DFT results

DFT-LDA predicts that triclinic Pt2NiPdS8 (P-1) (remark: doubtful: it relaxed to a cell whose proportions differ from the given one's by over 8%) has an energy relative to the composition-weighted average of PtNiS4 and PtPdS4 in their C2/m forms of 1.568 meV per atom.